We ran DFT-r2SCAN on a (010)-oriented surface of monoclinic SrCaCd4Sb4 (strontium calcium cadmium antimonide) in C2/m, no. 12 (9.4 Å slab) (remark: doubtful: it includes the strain energy of another functional's geometry) and found that its E_surf is 0.53 J/m^2.
We ran PET-OMAD-S+D3(BJ) (machine-learned potential) on the (100) surface of AlB2N3 in I-4m2 (5.4 Å film) and found that its E_surf is 1.40 J/m^2.
We ran RPBE on a (100)-oriented surface of tetragonal IrPdGe (iridium palladium germanide) in P4/nmm, no. 129 (7.7 Å slab) (remark: doubtful: it includes the strain energy of another functional's geometry) and found that its E_surf is 1.26 J/m^2.
We ran MACE-MPA-0 (machine-learned potential) on a (101)-oriented surface of tetragonal BaNi2P2 (barium nickel phosphide) in I4/mmm, no. 139 (3.8 Å slab) and found that its E_surf is 0.79 J/m^2.
We ran SevenNet-l3i5 (machine-learned potential) on the (001) surface of δ′-Ti2N in I41/amd (4.4 Å film) and found that its E_surf is 1.39 J/m^2.
We ran DFT-PBE on trigonal Cd6S3TeSe2(10-10) in P31m, no. 157 (6.5 Å slab) and found that its E_surf is 0.27 J/m^2.
When orthorhombic NaO4Cl(001) in Cmcm, no. 63 (3.6 Å slab) is calculated with MACE-MPA-0 (machine-learned potential), the E_surf is 0.20 J/m^2.
We ran PET-OMat-S+D3(BJ) (machine-learned potential) on monoclinic B3AlP2As2(010) in Cm, no. 8 (5.1 Å slab) and found that its E_surf is 1.29 J/m^2.